Computed values

| crystal | space group | case | method | remark | impurity–vacancy binding energy (positive if attractive) [eV] |
|---|---|---|---|---|---|
| NiAl | Pm-3m, #221 | vacancy-mediated migration of Mo, on Al's site, paired with a vacancy of Al | DFT-r2SCAN | not checked against measurements | 0.32 |
| NiSi | Pnma | Y migration by the vacancy mechanism, on Ni's site, paired with a vacancy of Ni, axes b < a < c | PBEsol on r2SCAN geometries | not checked against measurements; the host rearranges differently round the pair and the lone vacancy | 1.81 |